DFT results

RPBE on rescaled r2SCAN geometries (VASP) predicts that tantalum on an aluminum site at an antiphase domain boundary lying on (111) in scandium trialuminide (Al$_{3}$Sc) (Pm$\bar{3}$m) (one half-crystal displaced by 1/2[1$\bar{1}$0] relative to the other) (remark: not checked against measurements) has a ΔE$_{seg}$ (site adjacent to the fault plane, nearest position, negative = segregation favored) of -0.155 eV and a minimum segregation energy among sites near the fault, negative if attractive of -1.210 eV.

ωB97M-V without VV10//ωB97X-D3(BJ) predicts that gaseous TiF4 (name: titanium tetrafluoride) has a permanent dipole moment of 0.00 D.